DFT results

Calculations on HfTaFe (I4mm) with r2SCAN yield a field gradient Vzz (Hf) of -1.62 ×10²¹ V/m², a field gradient's asymmetry (Hf) of 0.00, a quadrupole coupling size (Hf) of 132 MHz, a highest NQR line (Hf) of 28.3 MHz, a field gradient Vzz (Ta) of 11.5 ×10²¹ V/m² and a field gradient's asymmetry (Ta) of 0.00.

With r2SCAN, we obtain for Cs2TlLuF6 (Fm-3m) a r2SCAN gap without the coupling of 5.22 eV.

Calculations on Ca6Bi3O (Cmc21) with r2SCAN+rVV10 yield a states at Fermi level with spin-orbit coupling of 0.31 per eV per atom.

With HSE06, we obtain for Rb3Mg2US6 (C2/m) a calculated band gap of 2.80 eV.